Mo(100) slab, initially bare, with N surface coverage of 1.3 atoms per square nanometre, 0.79 nm² surface cell; r²SCAN+rVV10 (remark: from a provisional projection; r2SCAN+rVV10's magnetism here may be an artefact); mean ICOHP per N–Mo bond, added N with 5 Mo neighbours -3.33 eV; ⟨ICOBI⟩(N–Mo), added N, CN_Mo = 5 0.49